| formula | space group | system | functional | remark | magnetization M [μB per atom] |
|---|---|---|---|---|---|
| PrAlO3 (praseodymium aluminate) | R-3c | (11-20) slab, 5.3 Å thick layer | TASK | - | 0.40 |
| Al5GaFe4 | P4/mmm | - | LDA | - | 0.00 |
| MnSn2 (manganese distannide) | I4/mcm | - | GGA-PBEsol | - | 0.67 |
| AlCuFe | P4/nmm | (100) slab, 4.4 Å thick layer | SCAN+rVV10 | - | 0.97 |
| Pt3Mn | P63/mmc | (0001) slab, 6.7 Å thick layer | GGA-PBEsol | - | 1.12 |
| Sn4Mn4YLa2 | Immm | - | r²SCAN | not the ground state | 1.51 |
| Fe3RhCo2 | P4/mmm | (110) surface, 4.0 Å film | PBEsol+SOC | - | 2.18 |
| Hf3Mn2Ag | P4/mmm | (110) surface, 8.8 Å film | GGA-PBEsol | - | 0.29 |
| Ni2Pt3Co3 | Immm | (010) slab, 9.3 Å thick layer | GGA-PBEsol | - | 1.05 |
| Cu2Ce2Mg | P4/mbm | - | r2SCAN+SOC | - | 0.40 |
| V2MnS6 | C2/m | freestanding sheet, 1-layer | HSE06+D3(BJ) | doubtful | 0.08 |
| TiMo2CrC4 | Pmm2 | - | r²SCAN | - | 0.13 |